Calculated properties

r²SCAN ΔSCF predicts that a C substitutional on B next to a Mg substitutional on B in c-boron nitride (charge -2, atom: Mg with 4 N at 1.81 to 1.85 Å, part of the defect) (remark: such values missed their lab check, which had only other elements; the frozen core may make Mg's shifts 10 to 20% too large) has a Mg 2p BE shift referenced to the magnesium-on-boron defect with charge -1 of -0.29 eV, an initial-state component of the Mg 2p XPS chemical shift, referenced to magnesium substituting for boron in the -1 charge state of -0.29 eV and a Mg 2p XPS shift due to final-state effects (referenced to magnesium substituting for boron in the -1 charge state) of 0.00 eV.

rev-vdW-DF2 gives a bilayer of GaSe-type Ga2SSe (S-Ga-Ga-Se from the bottom) on HfS2 in AbC AccA stacking (sites lettered from the bottom, anions in capitals, strained to a common lattice) (remark: not checked against measurements) a ΔV (top vacuum − bottom vacuum) of 260.7 mV, a wavenumber of the rigid-layer shear mode of 15.1 cm⁻¹ and an ω_LBM (rigid layers) of 30.4 cm⁻¹.

HSE06 ΔSCF predicts that a Si atom (bonded to 3 C at 1.90 to 1.96 Å and 1 Si at 2.52 Å; 2.2 Å from the defect's centre; 0.6 Å into the 4H-SiC from the interface) at an O vacancy with added H (charge -1; 0.8 Å into the amorphous SiO2 from the interface) in a stack of SiO2/4H-SiC(11-20) stack (remark: atoms' shifts narrowly missed their lab check; one small model of the interface; its carriers may lie in a trap of the stack's own; the passivant doesn't stay bonded at the defect; the frozen core made Si's shifts 12% too large in test molecules) has a change in the same atom's Si 2p binding energy on introducing the defect of -1.13 eV.

binary-encounter-Bethe (BEB) theory on G0W0 levels//ωB97X-D3(BJ) gives gaseous Cu(acac)(PH3) (name: (acetylacetonato)(phosphine)copper) (remark: not checked against measurements) a maximum total electron ionization cross section σ_max of 25.0 Å² and an electron kinetic energy at the ionisation cross-section peak (E_peak) of 83 eV.

r²SCAN on r²SCAN+rVV10 geometries predicts that HfS2 (P-3m1) with Cl on 2.08% of the S sites (6.2×10²⁰ cm⁻³) (bulk layered crystal, periodic array of neutral dopants, at the undoped r2SCAN+rVV10 lattice) (remark: the same calculation in HSE06 missed its lab check) has a relative shift in the optical (conductivity) effective mass caused by the spin–orbit interaction (undoped host, rigid-band model, matched electron concentration) of 0.0 %.

r²SCAN+rVV10//rev-vdW-DF2 predicts that the reaction TaBr* → Ta* + Br* on Si-terminated TaSi2(10-12) precovered with 3.9 Cl per nm² (1.53 nm² cell) (remark: this method puts whole depositions too far uphill; the layer rearranges into a higher form than its reference, and a lower one may exist; an adsorbed state may be short-lived) has a reaction energy for separately adsorbed reactants and products of 1.48 eV.

rev-vdW-DF2//r²SCAN+rVV10 gives the reaction O-H* + SiH3Cl → O-SiH3* + HCl (first ligand exchange) on α-cristobalite SiO2(101) with 4.9 single silanols per nm² (1.63 nm² cell) (remark: r2SCAN+rVV10 missed its lab check on barriers) a barrier height ΔE‡ referenced to the adsorbed reactant state of 0.79 eV, an energy of the transition state with respect to the infinitely separated reactants of 0.43 eV, an E(TS) − E(adsorbed products) of 0.73 eV and an overall energy barrier including desorption (largest rise from any state to a subsequent one) of 0.79 eV.

harmonic transition-state theory on optB88-vdW//rev-vdW-DF2 gives iodine loss from adsorbed SiBr2I (SiBr2I* → SiBr2* + I*) on the Si/Ti-terminated C54-TiSi2(131) slab with bulk axes a < b < c (remark: the same calculation in rev-vdW-DF2 missed its lab check on barriers; a reactant or product has no intact minimum) a log10 of the forward rate coefficient in s⁻¹ at 200 °C of 12.3, a log10 of the forward rate coefficient in s⁻¹ at 300 °C of 12.3 and a log10 of the forward rate coefficient in s⁻¹ at 400 °C of 12.3.

RPBE ΔSCF on r²SCAN+rVV10 geometries gives a C atom (in C2H5Al; bonded to 3 H and C) of reacted AlEt3 (split into C2H5Al (on Pd) and 2 × C2H5 (on Pd)) on pristine palladium (111) substrate (coverage 0.95 per nm²) (remark: not checked against measurements; other products may be lower; a charge-transfer final state, so the main line may lie higher) a core-level C 1s binding-energy shift (relative to C bonded to 3 H and C in gaseous AlEt3, after adding the adsorbate-free surface's work function) of -0.63 eV.

rev-vdW-DF2 predicts that SiH3CH3 adsorbed on Si-terminated CoSi2(111) precovered with 3.4 acac per nm² (1.49 nm² cell, acac: acetylacetonate) (remark: this method missed its lab check on clean surfaces; the surface itself rearranges; the layer has a lower arrangement that the search missed; the clean surface's cell may differ in width) has a change in adsorption energy relative to the clean surface (positive = weaker binding) of 0.18 eV.

r²SCAN+rVV10 predicts that HCOOH adsorbed on bare β-Si3N4(0001) (coverage 0.67 per nm², intact) (remark: not checked against measurements; the surface is metastable, as it has a lower form; at best metastable, as a reacted form is lower in r2SCAN+rVV10) has a ΔE_ads (negative means binding) of -2.83 eV.

ωB97M-V/SMD//B3LYP-D4 predicts that the wet-etch step in which H3PO4 in water breaks the Ti-O bond of the TiO2 cluster model Ti(OH)F2-OTi(OH)3 (3 further explicit waters, etchant at 1 mol/L, a path on which the metal first binds the new group) (remark: this method missed its lab check; the metal has fewer neighbors than in many solids, so may react far more easily than its film; the metal may hold too few waters; ωB97M-V's barriers on metals are below measured ones; forms with a further bridge, which can be much lower, were left out) has an electronic part (gas phase) of the Gibbs activation barrier at 25 °C of 120.8 kJ/mol, a continuum solvation component of the Gibbs free energy barrier at 25 °C of -59.6 kJ/mol, a zero-point vibrational energy (ZPVE) contribution to the Gibbs energy of activation at 25 °C of -6.0 kJ/mol, a thermal enthalpy part of the Gibbs energy barrier at 25 °C of -1.7 kJ/mol and a -TΔS term in the Gibbs free energy barrier at 25 °C of 1.9 kJ/mol.

DFT-PBEsol predicts that a N substitutional on Se next to a Se vacancy in 2H-tungsten(IV) selenide (2H polytype, at the measured lattice, charge +1, C3v symmetry) has a mean N–W distance (defect N to 3 W neighbours) of 1.947 angstrom.

harmonic transition-state theory on RPBE//rev-vdW-DF2 predicts that SiCl2I(a) → SiClI(a) + Cl(a) on the Si-terminated (110) face of Mo5Si3 (remark: further bonds break past the saddle) has a log10 of the forward rate coefficient in s⁻¹ at 200 °C of 12.2, a log10 of the forward rate coefficient in s⁻¹ at 300 °C of 12.3, a log10 of the forward rate coefficient in s⁻¹ at 400 °C of 12.3 and a log10 of the backward rate constant in site⁻¹ s⁻¹ at 300 °C and unit coverages of 1.1.

transition-state theory with Eckart tunneling on r²SCAN-D4//ωB97X-D3(BJ) predicts that the reaction of SiCl4 with CH3CH2OH to form SiCl3OCH2CH3 and HCl in the gas phase (remark: the same calculation in ωB97M-V missed its lab check on rates; part of the path wasn't followed, so the barrier may be higher) has a log10 of the high-pressure-limit rate constant (cm³ molecule⁻¹ s⁻¹) at 100 °C of -22.3, a log10 of the high-pressure-limit rate constant (cm³ molecule⁻¹ s⁻¹) at 200 °C of -20.7, a log10 of the high-pressure-limit rate constant (cm³ molecule⁻¹ s⁻¹) at 300 °C of -19.6 and a log10 of the high-pressure-limit rate constant (cm³ molecule⁻¹ s⁻¹) at 400 °C of -18.8.

optB88-vdW//rev-vdW-DF2 gives the reaction Ru(CH3)Cp(CO)2* → Ru(CH3)(CO)2* + (Cp)* on Ru(0001) precovered with 10.1 H per nm² (1.59 nm² cell) (remark: the same calculation in rev-vdW-DF2 missed its lab check on clean surfaces' barriers; the search may have missed a lower arrangement of the layer; DFT didn't follow the whole path) a forward activation barrier from the adsorbed reactant of 0.73 eV and a transition-state energy relative to the gas-phase reactant of -1.61 eV.

PBEsol ΔSCF on HSE06 geometries predicts that an O atom (bonded to 3 Ga at 1.89 to 2.09 Å and 1 In at 2.41 Å; 2.3 Å from the defect's centre; 6.5 Å into the amorphous InGa3Zn2O8 from the interface) at an O vacancy (charge 0; 6.5 Å into the amorphous InGa3Zn2O8 from the interface) in a stack of all-amorphous Al2O3-on-InGa3Zn2O8 stack (remark: atoms' shifts narrowly missed their lab check; one small model of the interface) has a change in the same atom's O 1s binding energy on introducing the defect of -0.14 eV, an initial-state term of ΔEB(O 1s) relative to the same atom in the defect-free model of 0.27 eV and a final-state component of the O 1s CLS vs. the same atom in the defect-free cell of -0.41 eV.

r²SCAN ΔSCF on HSE06 geometries gives an O atom (bonded to 2 Si at 1.66 to 1.67 Å with an angle of 142°; 1.7 Å from the defect's centre; 0.1 Å into the amorphous HfO2 from the interface) at a Si dangling bond (backed by two Si and one O) (charge 0; spin moment 1 μB; 0.5 Å into the Si from the interface) in a stack of HfO2-covered Si(001) (remark: atoms' shifts narrowly missed their lab check; one small model of the interface; the mean of any spin-split line) a change in the same atom's O 1s binding energy on introducing the defect of -0.08 eV.

r²SCAN on HSE06 geometries predicts that W on Hf's site next to interstitial O in HfZrO4 (space group Pc) (polar orthorhombic phase, Hf and Zr in alternate (001) planes, charge -1, spin 1/2, about C1 symmetry, nucleus: Zr with 7 O at 2.05 to 2.28 Å, 3.48 Å from the atom with the most spin) has a net unpaired spin inside the atomic Voronoi polyhedron of 0.012 electrons.

r²SCAN+rVV10 predicts that tetragonal SrTiO3(001) in a reconstructed, hydroxylated SrO-terminated form with OH shared between two Sr and lattice OH, after F substitution of 5.0 OH nm⁻² (1.21 nm² cell) has a mean atoms-in-molecules (AIM) charge by Bader partitioning for added F with Sr coordination number 2 of -0.85 e and a mean length of the F-Sr bonds formed by added F with Sr coordination number 2 of 2.385 angstrom.

PBEsol on HSE06 geometries predicts that interstitial Pt in α-Al2O3 (space group R-3c) (charge -1, spin 1/2, about C1 symmetry, nucleus: Al with 4 O at 1.77 to 2.00 Å, 2.29 Å from the atom with the most spin) (remark: this charge is never the stable one; the isotropic part lacks core polarization) has a ²⁷Al Fermi contact coupling A_iso of 106 MHz and a b(²⁷Al) = (A∥ − A_iso)/2 of 4.55 MHz.

PBEsol on rescaled r²SCAN geometries predicts that sulfur trapped by the nitrogen vacancy in AlTiN2 (space group #141) (S next to 3 Al and 3 Ti and 2 N, including the vacancy's formation, S taken from S2 gas, removed N referred to the pure element) (remark: not checked against measurements) has a solution energy without ZPE correction of 2.94 eV and a heat of solution with the ZPE correction calculated in r2SCAN of 3.00 eV.

ωB97M-V/SMD//B3LYP-D4 with no outer waters gives [CuI2(H2O)]- in aqueous media (distorted trigonal planar, singlet) a Wiberg bond index (WBI) between Cu and I of 0.33 and a Wiberg bond index (WBI) of the Cu–water bond of 0.06.

HISS predicts that a Ga vacancy next to the F interstitial in wurtzite gallium mononitride (net spin 1 μB at charge -1 and 0 μB at charge -2) (remark: this method missed its lab check) has a charge-state transition level (-2/-1) referenced to the VBM of 2.41 eV and a charge-state transition level (-2/-1) under the CBM of 1.65 eV.